Q: What does r²SCAN ΔSCF on r²SCAN+rVV10 geometries give for a C atom (in C5H5Co; bonded to H, 2 C and Co; one of 5 alike) of the adsorbed product of the step CoCp2 → Co(C5H5)* + C5H5* on clean Mo(110) surface (0.89 nm⁻² coverage) (remark: its lab check passed, but had no case like this; the product may have lower forms)?
A: The binding energy of the C 1s photoemission line (zero at the Fermi level, calibrated using one measured line) is 284.57 eV.

Q: What does HSE06 ΔSCF on r²SCAN+rVV10 geometries give for a C atom (in C16H40N4Ta, which has no bond to the surface; bonded to N and 3 C) of reacted Ta(NtBu)(NEt2)3 (turned into C16H40N4Ta (with H from the slab, with no bond to the surface)) on β-Si3N4(0001) with 6.0 OH and 6.0 NH per nm² (coverage 0.67 per nm²) (remark: its lab check passed, but had no case like this; the surface is metastable, as it has a lower form; other products may be lower)?
A: The EB(C 1s) (adsorbate-free surface E_vac = 0, calibrated to one experimental line) is 292.05 eV.

Task: estimate the r²SCAN ΔSCF on r²SCAN+rVV10 geometries result for a surface C atom (bonded to 3 C, and to C of the adsorbate; 0.1 Å above the adsorbate-free surface's top heavy atom; one of 2 alike) beside reacted acetylacetone (enol) (split into C5H7O2 (on C) and H (on C)) on bare diamond(100), with symmetric dimers (2×1) (coverage 0.99 per nm²) (remark: other products may be lower).
Answer: EB(C 1s) (adsorbate-free surface E_vac = 0, calibrated to one experimental line) 290.54 eV, ΔBE(C 1s) vs. the substrate peak -0.41 eV, C 1s BE shift from the substrate line (initial-state part only) -0.49 eV and C 1s XPS shift due to final-state effects, measured from the substrate's own peak 0.08 eV

Q: What does r²SCAN ΔSCF on r²SCAN+rVV10 geometries give for a C atom (in a molecule with no bond to the surface; bonded to 2 H, N and C; one of 2 alike) of intact adsorbed SiH3(NEt2) on hydroxylated α-cristobalite SiO2(101) (single silanols, 4.9 OH/nm²) (0.61 nm⁻² coverage) (remark: its lab check passed, but had no case like this)?
A: The EB(C 1s) (adsorbate-free surface E_vac = 0, calibrated to one experimental line) is 291.15 eV.